Computed values

formula, symmetry, case, theory, remark, result
amorphous Al2O3 on amorphous Si3N4, -, N atom (bonded to 2 Si at 1.70 to 1.71 Å and 1 Al at 1.82 Å; 1.5 Å into the amorphous Si3N4 from the interface) in a stack, PBEsol ΔSCF on HSE06 geometries, atoms' shifts narrowly missed their lab check; one small model of the interface, "nitrogen 1s binding energy minus its average over the interior of the amorphous Si3N4 layer 0.03 eV; ΔEB(N 1s, initial state) relative to the amorphous Si3N4 interior mean 0.12 eV; final-state contribution to the N 1s core-level shift relative to the mean line inside the amorphous Si3N4 -0.09 eV"
phosphorus at the Σ5 (001) twist grain boundary in body-centered cubic molybdenum, -, one solute atom per 0.99 nm², r2SCAN, only its sign was checked against measurements, "Rice-Wang strengthening energy per solute atom (positive = strengthening, negative = embrittling), solute in its most stable site on either fracture surface -2.03 eV; segregation-induced change in ideal work of fracture per unit area, solute at its most stable site on either fracture surface -0.33 J/m^2"
LaNiGa2 intermetallic, Cmmm, "r2SCAN structure, axes a < c < b", r2SCAN + spin-orbit coupling, -, ⟨vF⟩ 4.51 ×10⁵ m/s
aqueous [YCl(OH)(H2O)6]⁺, -, "dodecahedral, singlet", ωB97M-V/SMD//B3LYP-D4 with no outer waters, -, Y-Cl bond order (Wiberg) 0.50; Y–OH Wiberg bond index 0.68; smallest Wiberg bond order among the Y–OH2 bonds 0.26; highest WBI among the Y–H2O bonds 0.30
bixbyite In2O3, Ia-3, "substitutional zinc on the indium site (Zn_In), charge +1, spin 1, on the In site with 6 O at a mean 2.19 Å, about C2 symmetry, nucleus: In with 6 O at 2.13 to 2.29 Å, 4.79 Å from the atom with the most spin, mean of 2 alike", HSE06, "a lower, rearranged state exists; the sign means little, as η is near 1", CQ(¹¹⁵In) -96.9 MHz; quadrupole asymmetry parameter 0.92
a-GaF3, -, "reaction Ga(CH3)3* → Ga vacancy + Ga(CH3)3(g) at a top Ga atom (originally bonded to 5 F), 1.39 nm² cell", RPBE//r2SCAN+rVV10, not checked against measurements; a state may be metastable; one site of one small amorphous model, energy change on desorption of the etch product 1.40 eV
"clean Si(001)-2×1, with its top layer of As", -, "reaction Bi (adatom) + As (top layer) → Bi (top layer) + As (adatom) (an adatom's exchange into the top layer), 2.36 nm² cell", transition-state theory on RPBE//r2SCAN+rVV10, not checked against measurements, log10 k (k in s⁻¹) at 400 °C 1.2; log10 k (k in s⁻¹) at 600 °C 3.9; log10 k (k in s⁻¹) at 800 °C 5.6; log10 k (k in s⁻¹) at 1000 °C 6.8
clean Co(0001) vs. amorphous SiO2 with 4.1 OH/nm², -, "initial uptake of MoCl5 after the inhibitor 3-hexyne (100 Pa; a full layer wherever it stays), precursor at 10 Pa", transition-state theory on rev-vdW-DF2//r2SCAN+rVV10 (no better than guessing on published processes), "this method missed its lab check on sticking probabilities; first steps on ideal surfaces, not a film's selectivity; one patch of a glass that a learned potential made; the limits are for a further step that takes 1 s or no time; the slab has a lower form; this approach missed its lab check on selectivity; uptake on Co(0001) is rough; uptake on SiO2 may be too low", "lower bound on log10 of the ratio of uptake rates, Co(0001) to SiO2, at 250 °C -3.7; lower bound on log10 of the ratio of uptake rates, Co(0001) to SiO2, at 400 °C -5.9; lower bound on log10 of the ratio of uptake rates, Co(0001) to SiO2, at 550 °C -7.3; upper limit of log10 of the uptake rate on Co(0001) over that on SiO2 at 250 °C 2.0; upper limit of log10 of the uptake rate on Co(0001) over that on SiO2 at 400 °C 2.4; upper limit of log10 of the uptake rate on Co(0001) over that on SiO2 at 550 °C 2.3"
a-Ga-Zn-O (Ga:Zn = 1:5) containing an H_i defect, -, "150-atom sample no. 2, Fermi level at the conduction band minimum, against ½H2", DD-PBE0, a learned potential made the glass; not checked against measurements, "defect formation energy at the lowest-energy site, q = +1 -0.46 eV; formation energy at the most stable site in charge state -1 (hydride only at charge -1) -0.65 eV; ΔEf of OH adjacent to two trapped electrons at its lowest-energy site (q = -1) -0.48 eV"
N-terminated ε-TaN(10-11) covered with atomic chlorine, -, 1.12 nm² cell, rev-vdW-DF2, not checked against measurements; the surface itself rearranges, "average formation energy per adsorbed species at 10.7 per square nanometre, relative to Cl2 in the gas phase -2.13 eV; average formation energy per adsorbed species at 12.5 per square nanometre, relative to Cl2 in the gas phase -1.79 eV"
clean tungsten (110) surface, -, "reaction Ru(tmm)(CO)3 → C7H5O3Ru* + H* (by C-H scission; Ru(tmm)(CO)3 = tricarbonyl(trimethylenemethane)ruthenium) at a full inhibitor layer of pyridine (bound by pyridine → C5H4N* + ½ H2; 4.7 per nm²), 1.48 nm² cell, gas at 10 Pa", transition-state theory on rev-vdW-DF2//r2SCAN+rVV10, "not checked against measurements; assumes that the H is carried off; from a constrained structure, not a true saddle; the inhibitors move aside, over an unknown barrier; the top may be a constrained point on the way into the layer; with estimated vibrations", "log10 of the net rate per site in s⁻¹ at 150 °C, ignoring competing reactions -29.8; log10 of the net rate per site in s⁻¹ at 250 °C, ignoring competing reactions -24.7; log10 of the net rate per site in s⁻¹ at 350 °C, ignoring competing reactions -21.3"
amorphous Al2O3 on amorphous InGaZnO4, -, "O atom (bonded to 1 Ga at 1.81 Å, 1 Zn at 1.88 Å and 1 In at 2.16 Å; 1.7 Å into the amorphous InGaZnO4 from the interface) in a stack", HSE06 ΔSCF, atoms' shifts narrowly missed their lab check; one small model of the interface, oxygen 1s binding energy minus its average over the interior of the amorphous InGaZnO4 layer -0.69 eV
Cu, Fm-3m, "solute element W at the (111)-oriented free surface, unreconstructed, with the A step (close-packed, with a square microfacet), on the vicinal (557) surface with terraces 12.4 Å wide, one W per 7.6 Å of step, with W as an adatom on the terrace", PBEsol, converged only to about 0.04 eV, ΔΦ relative to the clean surface -0.46 eV
F⁻-mediated splitting of Si(OSiH3)2(OH)-OSiH3 (SiO2 model cluster) at its Si–O bond under aqueous conditions, -, "3 further explicit waters, etchant at 1 mol/L, associative path", ωB97M-V/SMD//B3LYP-D4, this method missed its lab check, ΔG‡ at 25 °C (maximum rise in G from the reactants or any prior minimum) 73.8 kJ mol⁻¹; log10 of the Eyring rate constant per bond (s⁻¹) at 25 °C and 1 M etchant -0.1; log_10 of the per-bond second-order Eyring rate constant (M⁻¹ s⁻¹) at 25 °C in the dilute limit -0.1
Ru_4 on single-layer WS2, -, unreacted with the surface, HSE06+D3(BJ)//r2SCAN+rVV10, the same calculation in r2SCAN+rVV10 missed its lab check, energy of the heaped or upright form less the flat-lying form -0.77 eV
4H-SiC, P63mc, "fluorine-vacancy pair (F_C–V_Si), on the hexagonal site of C and the quasi-cubic site of Si, net spin 0 μB at charge -1 and 1 μB at charge -2, in a metastable form at charge -2", HISS, "from an extrapolated curve; such barriers missed their lab check, and real ones can be far lower", "electron capture barrier Eb (classical, CCD, initial charge state q = -1) 0.00 eV; classical activation energy for hole capture at charge -2, from the CC diagram 2.07 eV"